Calculated properties

transition-state theory on optB88-vdW//r²SCAN+rVV10 (no better than guessing on published processes) gives the initial uptake of (cyclopentadienyl)tris(dimethylamido)hafnium after the inhibitor 1,2,4-triazole (100 Pa; a full layer wherever it stays) on bare W(110) as against amorphous SiO$_2$ with 4.1 × 10¹⁴ OH/cm² (under 10 Pa of precursor) (remark: r2SCAN+rVV10 missed its lab check on sticking probabilities; first steps on ideal surfaces, not a film's selectivity; one patch of a glass that a learned potential made; the slab has a lower form; this approach missed its lab check on selectivity; uptake on W(110) is rough) a log10 uptake rate on W(110) minus log10 uptake rate on SiO$_2$ at 250 °C of -6.1.